Simulation summary

## Zr₄RhGa (space group I422, tetragonal)
LDA results
density of states within about 0.2 eV of the Fermi energy: 0.927 states/eV per atom

## Re3N (space group P-6m2)
r2SCAN+SOC results
density of states within about 0.2 eV of the Fermi energy: 0.441 states/eV per atom
mean magnitude of the group velocity on the Fermi surface: 5.825 10⁵ m/s

## V₅Ni (space group Cmmm, orthorhombic)
HSE06 results
density of states within about 0.2 eV of the Fermi energy: 0.802 states/eV per atom

## Cd2Y (space group Fd-3m)
r2SCAN results
density of states within about 0.2 eV of the Fermi energy: 0.845 states/eV per atom
ħω_p (directional average): 4.013 eV
direction-averaged resistivity scaling figure of merit (ρ_0λ): 14.40 10⁻¹⁶ Ω m²

## CaPdNiP₂ (space group I-4m2, tetragonal), +2.4% strain applied along the [001] axis
rSCAN results
density of states within about 0.2 eV of the Fermi energy: 0.449 states/eV per atom

## PdPtAuCu₂ (space group Cm, monoclinic)
HSE06 results
density of states within about 0.2 eV of the Fermi energy: 0.259 states/eV per atom

## Ni₅Au (space group P4/mmm, tetragonal)
PBEsol results
density of states within about 0.2 eV of the Fermi energy: 1.580 states/eV per atom
spin polarisation near the Fermi level: -76.95 %
Hill-averaged shear modulus G_H: 77.98 GPa
modulus of elasticity (Hill average): 208.5 GPa
second-order elastic constant C11: 331.9 GPa
second-order elastic constant C12: 141.5 GPa

## YPt₃P (space group P4mm, tetragonal), -3% isotropic strain within the (001) plane
r2SCAN results
density of states within about 0.2 eV of the Fermi energy: 0.355 states/eV per atom
strain energy: 31.57 meV per atom
average in-plane stress (σ_xx + σ_yy)/2 (tensile > 0): -10.42 GPa

## TiAg₂Au (space group I4/mmm, tetragonal)
WC results
density of states within about 0.2 eV of the Fermi energy: 0.799 states/eV per atom
mean magnitude of the group velocity on the Fermi surface: 2.685 10⁵ m/s
spin polarisation near the Fermi level: 21.82 %
maximum local spin moment: 0.540 μB

## HfTaN₂ (space group I4₁/amd, tetragonal)
r2SCAN results
density of states within about 0.2 eV of the Fermi energy: 0.377 states/eV per atom

## PtTe (space group P4₂/mmc, tetragonal)
PBEsol results
density of states within about 0.2 eV of the Fermi energy: 0.126 states/eV per atom
ħω_p (directional average): 1.533 eV
in-plane Drude plasma frequency: 1.204 eV
ω_p ∥ c: 2.038 eV
direction-averaged resistivity scaling figure of merit (ρ_0λ): 105.7 10⁻¹⁶ Ω m²
ρλ figure of merit for basal-plane transport: 156.6 10⁻¹⁶ Ω m²

## MnRu₂Bi (space group Fm-3m, cubic), at the lattice parameters of MnRu₂Sb
WC results
density of states within about 0.2 eV of the Fermi energy: 0.718 states/eV per atom
mean magnitude of the group velocity on the Fermi surface: 2.762 10⁵ m/s
spin polarisation near the Fermi level: 92.96 %
maximum local spin moment: 3.418 μB

## RhPt₃Zn₄ (space group P4/mmm, tetragonal)
PBEsol+SOC results
density of states within about 0.2 eV of the Fermi energy: 0.212 states/eV per atom

## HfSb2 (space group P4/nmm)
r2SCAN+rVV10+SOC results
density of states within about 0.2 eV of the Fermi energy: 0.338 states/eV per atom

## ZrPtSe₂Te₂ (space group P3m1, trigonal), +0.75% strain applied along the [11-20] axis
r2SCAN+D3(BJ) results
density of states within about 0.2 eV of the Fermi energy: 0.171 states/eV per atom
strain energy: 0.441 meV per atom
uniaxial normal stress (compression negative): 0.757 GPa

## Sc₂Ru₃Sn (space group Cmmm, orthorhombic)
HSE06 results
density of states within about 0.2 eV of the Fermi energy: 0.397 states/eV per atom
Hill-averaged shear modulus G_H: 87.46 GPa
modulus of elasticity (Hill average): 225.3 GPa
Poisson's ratio (Voigt–Reuss–Hill average): 0.288
longitudinal sound speed in the polycrystalline material: 5.782 km s⁻¹
polycrystalline shear wave velocity: 3.155 km s⁻¹

## DyTi₂Co₂ (space group I4/mmm, tetragonal)
PBEsol+U+SOC results
density of states within about 0.2 eV of the Fermi energy: 0.850 states/eV per atom
maximum local spin moment: 4.935 μB
max. abs. orbital moment on a single atom: 2.836 μB

## Pb₂Si (space group P3m1, trigonal)
PBEsol results
density of states within about 0.2 eV of the Fermi energy: 0.214 states/eV per atom
Hill-averaged shear modulus G_H: 14.90 GPa
modulus of elasticity (Hill average): 39.73 GPa
second-order elastic constant C11: 59.69 GPa
second-order elastic constant C12: 27.57 GPa
second-order elastic constant C13: 28.80 GPa

## Sn4SiGe3 (space group Pmm2), +6.75% shear strain between [001] and [100]
HSEsol results
density of states within about 0.2 eV of the Fermi energy: 0.048 states/eV per atom
strain energy: 16.93 meV per atom
σ_shear: 2.877 GPa

## MoPd₄ (space group R-3m, rhombohedral), -0.75% isotropic strain within the (0001) plane
r2SCAN results
density of states within about 0.2 eV of the Fermi energy: 1.230 states/eV per atom
strain energy: 2.146 meV per atom
average in-plane stress (σ_xx + σ_yy)/2 (tensile > 0): -3.210 GPa

## LaPt₂Si₂ (space group I4/mmm, tetragonal)
HSE06 results
density of states within about 0.2 eV of the Fermi energy: 0.437 states/eV per atom

## SrAu₂In₅ (space group C2/m, monoclinic)
HSE03 results
density of states within about 0.2 eV of the Fermi energy: 0.314 states/eV per atom

## Rh₃In₂S₂ (space group R-3m, rhombohedral)
MS-B86bl results
density of states within about 0.2 eV of the Fermi energy: 0.462 states/eV per atom

## Sn6SiC (space group P3m1), +0.75% biaxial strain in the (0001) plane
LDA results
density of states within about 0.2 eV of the Fermi energy: 0.278 states/eV per atom

## CaLu₂S₃ (space group P-3m1, trigonal)
PBEsol+U+D3(BJ)-ATM results
density of states within about 0.2 eV of the Fermi energy: 0.299 states/eV per atom

## Cd₂PbZnSTe₃ (space group Amm2, orthorhombic), at the lattice parameters of Cd₂HgZnSTe₃
r2SCAN+rVV10 results
density of states within about 0.2 eV of the Fermi energy: 0.240 states/eV per atom

## BaNiPF (space group P4/nmm, tetragonal), +0.8% isotropic strain within the (001) plane
HISS results
density of states within about 0.2 eV of the Fermi energy: 0.271 states/eV per atom

## Zn₄Si (space group Im-3m, cubic), at the lattice parameters of Au₄Si
AM05 results
density of states within about 0.2 eV of the Fermi energy: 0.288 states/eV per atom

## GaSb (space group R-3m, rhombohedral)
WC results
density of states within about 0.2 eV of the Fermi energy: 0.050 states/eV per atom

## CaAg2Ge2 (space group I4/mmm)
r2SCAN results
density of states within about 0.2 eV of the Fermi energy: 0.282 states/eV per atom
ħω_p (directional average): 5.393 eV
in-plane Drude plasma frequency: 4.936 eV
ω_p ∥ c: 6.208 eV
direction-averaged resistivity scaling figure of merit (ρ_0λ): 15.79 10⁻¹⁶ Ω m²
ρλ figure of merit for basal-plane transport: 18.76 10⁻¹⁶ Ω m²

## La2Pt2Al (space group Immm)
HISS results
density of states within about 0.2 eV of the Fermi energy: 0.497 states/eV per atom

## Mg3Y (space group Pm-3m)
PBEsol results
density of states within about 0.2 eV of the Fermi energy: 0.899 states/eV per atom
mean magnitude of the group velocity on the Fermi surface: 4.384 10⁵ m/s
ħω_p (directional average): 4.774 eV
direction-averaged resistivity scaling figure of merit (ρ_0λ): 11.21 10⁻¹⁶ Ω m²